With HSE12s, we obtain for Ir$_{8}$W (#139) an electronic density of states near the Fermi level (within about 0.2 eV) of 0.562 states/eV per atom.

Calculations on CoRhTa$_{4}$ (#216) with DFT-HSE06 (remark: not the ground state; doubtful) yield a lowest optical-branch frequency at the BZ center (negative for an imaginary mode) of -37.73 cm-1.